DFT results

PBE gives a 2D sheet of ordered Hf<sub>0.5</sub>Ti<sub>0.5</sub>SeTe (uniaxially strained in-plane by +1.2%, normal to a shortest lattice vector) a work function of 4.95 eV.
PBEsol gives a sheet of TaTe2 (on the lattice of PtTe2) a work function of 4.69 eV.
HSE06 predicts that a 2D sheet of molybdenum diselenide (remark: doubtful: this k-mesh is coarse for a metal) has a work function of 4.54 eV.
HSE06 predicts that a sheet of CuO (remark: doubtful: this k-mesh is coarse for a metal) has a work function of 4.79 eV.